Calculated properties

compound	case	functional	highest spin moment of any atom [Bohr magnetons]
cubic rubidium manganese fluoride	uniaxially strained by +1% along [110]	r2SCAN	4.548